ZnSr2N2 (space group I4/mmm), +1% (001) biaxial strain / DFT-PBE / lowest optical-branch frequency at the BZ center (negative for an imaginary mode): 112.0 cm-1
WVTaN3 (space group Amm2) / PET-OMAD-S (machine-learned potential) / lowest optical-branch frequency at the BZ center (negative for an imaginary mode): 129.9 cm-1
Sn2LaNaO6 (space group Imm2) / SevenNet-0 (machine-learned potential) / lowest optical-branch frequency at the BZ center (negative for an imaginary mode): 40.18 cm-1
Na4H3F (space group P4/mmm) / BLYP+D3(BJ) / lowest optical-branch frequency at the BZ center (negative for an imaginary mode): 114.4 cm-1
SrN2 (space group I4/mmm) / DFT-r2SCAN / lowest optical-branch frequency at the BZ center (negative for an imaginary mode): 247.7 cm-1
VRuO4 (space group P2_1/c) / SevenNet-0 (machine-learned potential) / lowest optical-branch frequency at the BZ center (negative for an imaginary mode): 85.89 cm-1
NaH (space group Fm-3m), +1% biaxial strain in the (001) plane / PBE+D3(BJ) (remark: doubtful) / lowest optical-branch frequency at the BZ center (negative for an imaginary mode): 547.1 cm-1
AlIn2P2Sb (space group I-4m2), +0.75% (001) biaxial strain / PET-MAD-S 1.6 (machine-learned potential) / lowest optical-branch frequency at the BZ center (negative for an imaginary mode): 49.23 cm-1
MoS2, atomically thin sheet, +4.5% equibiaxial in-plane strain / PET-MAD-S 1.6 (machine-learned potential) / lowest optical-branch frequency at the BZ center (negative for an imaginary mode): 250.5 cm-1
α-Li2O / WC / lowest optical-branch frequency at the BZ center (negative for an imaginary mode): 444.7 cm-1
In2TeSe, atomically thin sheet / PET-OMat-S (machine-learned potential) / lowest optical-branch frequency at the BZ center (negative for an imaginary mode): 33.44 cm-1
wurtzite GaSb, (10-10) biaxial strain, ε∥ = +2%, ε⊥ = 0 / DFT-PBEsol / lowest optical-branch frequency at the BZ center (negative for an imaginary mode): 41.51 cm-1
cristobalite-type BAsO4, +1.5% (110) biaxial strain / DFT-PBEsol / lowest optical-branch frequency at the BZ center (negative for an imaginary mode): 192.4 cm-1 / average ε∞: 3.069 / static refractive index n(0) averaged over directions: 1.752 [expt.: unstrained BAsO4 (tetragonal, I-4): refractive index = 1.68 (at 589 nm)]
InGa6ScN8 (space group P-42m) / PET-MAD-S 1.6 (machine-learned potential) / lowest optical-branch frequency at the BZ center (negative for an imaginary mode): 126.1 cm-1
Cd2SSe (space group P-4m2) / PBEsol+D3 / lowest optical-branch frequency at the BZ center (negative for an imaginary mode): 41.27 cm-1
Rh2ThSi2 (space group I4/mmm), -1.2% (100) biaxial strain / PET-OMat-S (machine-learned potential) / lowest optical-branch frequency at the BZ center (negative for an imaginary mode): 110.8 cm-1